ordered In0.25Al0.75Sb(100) in P-43m, outermost layer Al (out of InAl), subsurface 2 Sb, from the bulk band edges; HSE06; electron affinity 3.97 eV
Ca2Al2SiO7 in P21, (10-1) surface, ending in O over AlO; r2SCAN; outer atoms move out from slab middle (O) 0.26 Å
monoclinic O2Zr, diffusion of interstitial Co, charge state +2, unpaired electrons: 1; HSE06 (remark: If the spin changes on the way, to 3 unpaired electrons, the barrier in r2SCAN could be as low as 2.90 eV; If the spin changes on the way, to 3 unpaired electrons, the barrier in HSE06 could be as low as 2.59 eV; this method missed its lab check); migration barrier (along [1 0 1]) 3.16 eV
Au2Ga2In(10-11) in P6_3/mmc, outermost layer InGa, subsurface Au and, on the other side, outermost layer Au, subsurface Ga; r2SCAN; mean surface energy 0.86 J/m²; mean tensile surface stress averaged over directions 0.2 N/m